We ran r2SCAN+rVV10 on the (10-14) facet of RhBO3 (R-3c, no. 167) and found that its ionization energy (IE) calculated with a semilocal XC functional is 6.61 eV and its electron affinity (semilocal DFT) is 4.99 eV.